Within r²SCAN, Ga3AgCa2 (space group Fmmm, no. 69) is found to have a nearest neighbours (Ga–Ga) of 2.56 Å, a nearest neighbours (Ag–Ga) of 2.64 Å and a nearest neighbours (Ca–Ag) of 3.19 Å.